MgCu6O8 [Fm-3m], neutral copper-site vacancy (V_{Cu}), supercell of 30 atoms / HSE06 / near-Fermi-level density of states (DOS, window half-width ≈ 0.4 eV): 0.318 states/eV per atom
Ru2Rh3Pt4 [C2/m], (100) surface, 5.5 Å film / optB88-vdW / near-Fermi-level density of states (DOS, window half-width ≈ 0.2 eV): 1.483 states/eV per atom
Nb3VMo2Si2 [Pmm2] / PET-OMat-S (machine-learned potential) / ΔHf: -0.36 eV atom⁻¹
TiMo2NbSe8 [Pmm2], neutral Se vacancy (next to 2 Mo and 1 Ti), 24-atom cell, from the pure elements / r²SCAN+rVV10 / E_f: 2.35 eV